formula	system	method	remark	result
amorphous phase of InGaZnO4 (3 K/ps quench)	Ga atom (neighbours O at 1.81, 1.88 and 1.93 Å; H at 1.53 Å; nearest metal Zn at 2.77 Å; 1.53 Å from the defect) at an O vacancy holding two H (charge 0; as two H on metals; the missing O was bonded to 2 In and 1 Zn; nearest metals In at 2.0 Å, In at 2.1 Å, Zn at 2.2 Å, Ga at 2.9 Å and Zn at 3.3 Å)	HSE06 on r2SCAN geometries	such values missed their lab check; a learned potential made the glass	⁷¹Ga C_Q -33.7 MHz; asymmetry parameter η of the electric field gradient tensor 0.78
Ga2O3 (amorphous)	Ga atom (bonded to 4 O; 3.98 Å from the defect) at interstitial H (charge -1; as H on metal; nearest metals Ga at 1.6 Å, Ga at 2.2 Å, Ga at 2.5 Å, Ga at 2.6 Å and Ga at 3.2 Å)	LAK on r2SCAN geometries	such values missed their lab check; a learned potential made the glass; usually not the lowest form at this charge; includes a lasting rearrangement of the glass	⁷¹Ga C_Q 26.4 MHz